Simulation summary

We ran r2SCAN on Clᵢ in RhAl (Pm3̄m, no. 221) (at 1 bar Cl₂, assuming no compound formation) (remark: not checked against measurements; the small cell strains the interstitial, raising its energy) and found that its log₁₀ solubility of Cl (Cl/host atomic ratio) at 100 °C is -102.1, its log₁₀ solubility of Cl (Cl/host atomic ratio) at 400 °C is -58.5 and its log₁₀ solubility of Cl (Cl/host atomic ratio) at 800 °C is -38.2.
We ran r2SCAN+rVV10 on rescaled r2SCAN geometries on Clᵢ in RuSi (Pm3̄m, no. 221) (at 1 bar Cl₂, assuming no compound formation) (remark: not checked against measurements; the small cell strains the interstitial, raising its energy) and found that its log₁₀ solubility of Cl (Cl/host atomic ratio) at 100 °C is -124.0, its log₁₀ solubility of Cl (Cl/host atomic ratio) at 400 °C is -70.8 and its log₁₀ solubility of Cl (Cl/host atomic ratio) at 800 °C is -46.0.
When the Cl–vacancy complex in Pd (Fm3̄m, no. 225) (exposed to Cl₂ gas at 1 bar, equilibrium vacancy population, compound formation suppressed) is calculated with r2SCAN (remark: not checked against measurements; run without spin, though r2SCAN would give the crystal moments), the log₁₀ solubility of Cl (Cl/host atomic ratio) at 100 °C is -19.5, the log₁₀ solubility of Cl (Cl/host atomic ratio) at 400 °C is -12.1 and the log₁₀ solubility of Cl (Cl/host atomic ratio) at 800 °C is -8.5.
When Cl trapped at a vacancy in Cu (Fm-3m) (vacancies in equilibrium, under 1 bar of Cl2, if no compound forms) is calculated with r2SCAN+rVV10 on rescaled r2SCAN geometries (remark: not checked against measurements), the log₁₀ solubility of Cl (Cl/host atomic ratio) at 100 °C is -25.0, the log₁₀ solubility of Cl (Cl/host atomic ratio) at 400 °C is -15.3 and the log₁₀ solubility of Cl (Cl/host atomic ratio) at 800 °C is -10.8.